{"formula": "ZnAl₂P₂I₂", "sg": "P1, #1", "xc": "rVV10", "remark": "doubtful: it includes the strain energy of another functional's geometry", "total energy minus that of the C2 configuration in which 50% of pairs are unlike [meV atom⁻¹]": 9.631}
{"formula": "In₃PAs₂", "sg": "Imm2, #44", "xc": "PBE0", "remark": "doubtful: it includes the strain energy of another functional's geometry", "total energy minus that of the C2 configuration in which 50% of pairs are unlike [meV atom⁻¹]": 0.074}